{"compound": "cubic indium sesquioxide", "system": "magnesium atom occupying an indium lattice site, charge -1, S6 symmetry", "method": "PBEsol at r2SCAN's lattice", "mean separation of the defect's magnesium atom from 6 neighbouring oxygen atoms [Å]": 2.143}
{"compound": "an N vacancy near the interface of SiO2 on the polar faces of Al0.25Ga0.75N", "system": "3.2 Å into the Al0.25Ga0.75N from interface 2, the N face, (000-1), of Al0.25Ga0.75N against SiO2, at a site bonded to 2 Al + 2 Ga", "method": "HSE", "remark": "one site in one model; this method missed its lab check", "isotropic 69Ga hyperfine splitting constant of the atom bearing the most spin density, in the 0 charge state [MHz]": 1352.3}
{"compound": "BiSbTe3", "space_group": "P2/m", "system": "interstitial P, an ordered alloy, with the pure elements as reservoirs", "method": "HSE", "remark": "an unsure finite-size correction; a lower state may be missing; not checked against measurements", "formation energy for E_F in the middle of the band gap [eV]": 1.92, "defect charge state q (E_F at midgap) [e]": -1, "defect formation energy of the +3 charge state for E_F at the valence band edge [eV]": 1.08, "defect formation energy of the -1 charge state for E_F at the valence band edge [eV]": 2.23}
{"compound": "amorphous mixed oxide of indium, gallium and zinc in the atomic proportions 1:4:1", "system": "102 O atoms, defect-free, quenched sample 7", "method": "r2SCAN with semicore states", "remark": "such values missed their lab check; a learned potential made the glass", "mean absolute C_Q(¹⁷O) (all sites) [MHz]": 4.31, "magnitude of the ¹⁷O quadrupole coupling constant C_Q averaged over the 3 atoms with 2 metal nearest neighbors [MHz]": 5.59, "magnitude of the ¹⁷O quadrupole coupling constant C_Q averaged over the 67 atoms with 3 metal nearest neighbors [MHz]": 5.07, "magnitude of the ¹⁷O quadrupole coupling constant C_Q averaged over the 32 atoms with 4 metal nearest neighbors [MHz]": 2.59}
{"compound": "VCl4 + Al(CH3)3 → V(CH3)Cl3 + Al(CH3)2Cl (gas-phase ligand exchange)", "method": "transition-state theory with Eckart tunneling on ωB97M-V//ωB97X-D3(BJ)", "remark": "not checked against measurements; part of the path wasn't followed, so the barrier may be higher; overstated, as the saddle lies below the reactants", "log₁₀ reaction probability per collision (100 °C, high-pressure limit)": -3.3, "log₁₀ reaction probability per collision (200 °C, high-pressure limit)": -3.7, "log₁₀ reaction probability per collision (300 °C, high-pressure limit)": -3.9, "log₁₀ reaction probability per collision (400 °C, high-pressure limit)": -4.0}
{"compound": "reaction SiH3N(CH3)2* → N(CH3)2* + SiH3* on Ni/Si-terminated NiSi(111) precovered with 1.9 dmap per nm²", "system": "1.54 nm² cell, dmap: 1-dimethylamino-2-propoxide", "method": "r2SCAN+rVV10//rev-vdW-DF2", "remark": "the same calculation in rev-vdW-DF2 missed its lab check on clean surfaces' barriers; an adsorbed state may be short-lived; the layer has a lower arrangement that the search missed", "forward barrier E_a,fwd, referenced to the adsorbed reactant [eV]": 0.36}
{"compound": "B on Si's site near the interface of nitrided SiO2 on the polar faces of 4H-SiC", "system": "3.7 Å into the 4H-SiC from interface 1, the Si face, (0001), of 4H-SiC against nitrided SiO2", "method": "TASK", "remark": "one site in one model; shallow levels aren't counted", "stable charge state q at E_F = E_V (4H-SiC) [e]": 0.00, "most stable charge state when E_F lies at the CBM of 4H-SiC [e]": -1}
{"compound": "interstitial O near the a-HfO2/a-InGa3Zn2O8 interface", "system": "0.7 Å into the amorphous HfO2 from interface 1, bonded to 1 O at charge +2, bonded to 2 Hf + 2 Zn at charge -2", "method": "r²SCAN", "remark": "one site in one model; includes a wider rearrangement of the stack; not converged with the cell's size; the same calculation in HSE06 missed its lab check", "Hubbard U of the defect level, U_eff, with q = -1 as the middle charge state [eV]": -0.44}
{"compound": "surface-hydroxylated (0001) α-Al2O3 (areal density of bridging OH = 15.3 nm⁻²)", "system": "C atom (in a molecule with no bond to the surface; bonded to 2 H and 2 C) of intact adsorbed (3-aminopropyl)triethoxysilane, coverage 0.73 per nm²", "method": "HSE06 ΔSCF on r2SCAN+rVV10 geometries", "remark": "not checked against measurements", "core-level C 1s binding-energy shift (relative to C bonded to 2 H and 2 C in gaseous APTES) [eV]": -0.17}
{"compound": "silicon carbide (SiC)", "space_group": "No. 186", "system": "N_Si at the Si core of the basal-plane 90° Shockley partial dislocation, 4H polytype, Burgers vector 1/3⟨1-100⟩, line along ⟨11-20⟩, glide plane (0001), core structure: glide set, with the single-period reconstruction, one defect per 12.3 Å of line", "method": "r²SCAN", "shortest interatomic distance from N in the bulk crystal (charge state +1) [Å]": 1.67, "net charge on the nitrogen atom from Löwdin population analysis, for the bulk defect with total charge +1 [e]": 0.05}
{"compound": "NH2 on O-precovered Pt(111) (quarter monolayer, fcc hollows, 2×2 periodicity)", "system": "coverage 0.94 per nm², intact", "method": "RPBE", "minimum N-Pt distance between adsorbate N and surface Pt [Å]": 2.08}
{"compound": "amorphous Al2O3 on an amorphous InGaZn4O7 substrate", "system": "O atom (bonded to 3 Al at 1.82 to 1.96 Å; 4.5 Å from the defect's centre; 5.3 Å into the amorphous Al2O3 from the interface) at an O vacancy (charge 0; 5.1 Å into the amorphous Al2O3 from the interface) in a stack", "method": "HSE06 ΔSCF", "remark": "atoms' shifts narrowly missed their lab check; one small model of the interface", "O 1s binding energy shift relative to the average inside the defect-free amorphous Al2O3 [eV]": -0.04}
{"compound": "dissociation of adsorbed Al(CH2CHCH2) into adsorbed Al and adsorbed CH2CHCH2 on Al-terminated NiAl(100)", "method": "harmonic transition-state theory on optB88-vdW//rev-vdW-DF2", "remark": "the same calculation in rev-vdW-DF2 missed its lab check on barriers; the saddle has no imaginary mode on a rigid slab; the barrier may be too low, as DFT didn't follow the whole path", "log10(k_f/s⁻¹) at 200 °C": 10.6, "log10(k_f/s⁻¹) at 300 °C": 11.2, "log10(k_f/s⁻¹) at 400 °C": 11.6, "log10 of the backward rate constant in site⁻¹ s⁻¹ at 300 °C and unit coverages": 3.3}
{"compound": "Ru substituting for Al at the coincidence interface of Al3Sc(111) with O-terminated α-quartz SiO2(0001)", "system": "one solute atom per 0.87 nm², matched at 3:4 surface cells, rotated by 30°, SiO2 strained by 1.7% and 1.7%", "method": "RPBE", "remark": "the same calculation in r2SCAN missed its lab check; an idealized interface, with no sites tried inside the SiO2; the partner has distorted; a lower structure may exist; the conductor would break within itself first; the fracture surfaces are metastable; the bare oxygen-rich face may have a lower form", "Rice-Wang ΔW_sep per solute, solute retained on the cleaved Al3Sc surface (< 0 embrittling) [eV]": 0.57}
{"compound": "germanium (Ge)", "system": "defect pair of aluminum at a substitutional site and sulfur at a substitutional site, net spin 0 μB at charge +1 and 1 μB at charge 0", "method": "DD-r2SCAN", "remark": "depends on the cell's size; such barriers missed their lab check, and real ones can be far lower", "Marcus barrier for electron capture in charge state +1 [eV]": 0.32, "ΔE_b for hole capture, q = 0 (classical, from potential energy curves along the configuration coordinate) [eV]": 0.66, "E_b (Marcus), hole capture, q = 0 [eV]": 1.06}
{"compound": "single Sc atom on freestanding 1H-MoSe2 monolayer with two adjacent Se column vacancies (four Se atoms missing)", "system": "where it lands, in a periodic sheet of 77 atoms", "method": "r2SCAN+rVV10", "HOMO level, with the atom-side vacuum level as zero [eV]": -4.75, "lowest unoccupied molecular orbital (LUMO) energy with respect to the vacuum on the atom's side of the sheet [eV]": -4.46}
{"compound": "HZO (HfZrO4)", "space_group": "No. 7", "system": "defect pair of a gallium atom occupying a hafnium lattice site and a nitrogen atom occupying an oxygen lattice site, polar orthorhombic phase, Hf and Zr in alternate (001) planes, charge +3, spin 1/2, on the O site with 1 Hf and 2 Zr at a mean 2.11 Å, about C1 symmetry, nucleus: Zr with 7 O at 2.03 to 2.36 Å, 3.31 Å from the atom with the most spin", "method": "r2SCAN on HSE06 geometries", "quadrupolar coupling constant of ⁹¹Zr [MHz]": -50.5, "Voronoi spin population of the atom [electrons]": 0.011}
{"compound": "*WF6 + *H → *WF5 + *HF on W(110)", "method": "harmonic transition-state theory on rev-vdW-DF2", "remark": "this method missed its lab check on barriers; an adsorbed state has a lower form, perhaps behind a barrier; only an estimate, as no saddle converged; further bonds break past the saddle", "200 °C forward rate constant per site at unit coverages, log10(k/s⁻¹)": 4.4, "300 °C forward rate constant per site at unit coverages, log10(k/s⁻¹)": 5.9, "400 °C forward rate constant per site at unit coverages, log10(k/s⁻¹)": 6.9}
{"compound": "amorphous HfO2 surface with OH at an areal density of 6.7 nm⁻²", "system": "O atom (bonded to C and Ti) of intact adsorbed Ti(OMe)4, coverage 0.84 per nm²", "method": "HSE06 ΔSCF on r2SCAN+rVV10 geometries", "remark": "not checked against measurements; one small patch, and a learned potential made the glass; a bond of the surface opens", "core-level O 1s binding-energy shift (relative to O bonded to C and Ti in gaseous Ti(OMe)4) [eV]": -0.52}
{"compound": "a 4-layer stack of GaS in AbbA BccB CaaC AccA stacking", "system": "sites lettered from the bottom, anions in capitals", "method": "rev-vdW-DF2", "remark": "not checked against measurements; this method probably binds layers somewhat too strongly", "areal binding energy per interlayer interface [meV Å⁻²]": 15.85}
{"compound": "amorphous indium zinc oxide with an atomic In:Zn ratio of 1:2", "system": "Zn atom (neighbours O at 1.94, 1.99 and 2.01 Å; H at 1.68 Å; nearest metal Zn at 2.94 Å; 1.68 Å from the defect) at an O vacancy holding two H (charge +2; as one H on metal and a hydroxyl; the missing O was bonded to 2 In and 2 Zn; nearest metals Zn at 1.9 Å, In at 2.4 Å, Zn at 2.7 Å, In at 2.7 Å and Zn at 3.1 Å)", "method": "HSE06 on r2SCAN geometries", "remark": "such values missed their lab check; a learned potential made the glass", "⁶⁷Zn quadrupole coupling constant (C_Q) [MHz]": -15.9, "quadrupolar asymmetry parameter η_Q": 0.66}
{"compound": "gas-phase dissociation RuH(iPr-amd)(CO)2⁻ → RuH(CO)2 + iPr-amd⁻", "system": "iPr-amd: N,N'-diisopropylacetamidinato", "method": "ωB97M-V//ωB97X-D3(BJ)", "remark": "not checked against measurements", "dissociation energy at 0 K [eV]": 3.03}
{"compound": "an antiparallel bilayer of MgBr2 on HfSe2 with its upper layer shifted 7/12 of the cell's long diagonal from AbC CbA stacking", "system": "sites lettered from the bottom, anions in capitals, strained to a common lattice, AbC AcB is at 1/3", "method": "r2SCAN+rVV10", "remark": "not checked against measurements", "energy referenced to the AbC AcB stacking order [meV per unit cell]": 11.86, "interlayer gap Δz between the interfacial atomic planes [Å]": 3.344, "ΔV (top vacuum − bottom vacuum) [mV]": 79.9}
{"compound": "reaction Al(EtCp)(CH3)2* → Al(EtCp)(CH3)* + CH3* on Al-terminated Ni2Al3(10-11)", "method": "rev-vdW-DF2", "remark": "the saddle has no imaginary mode on a rigid slab; the saddle is mainly another motion than the bond's breaking; further bonds break past the saddle", "breaking Al-C bond distance at the TS [Å]": 3.26, "ZPVE correction to the forward barrier height [eV]": -0.01}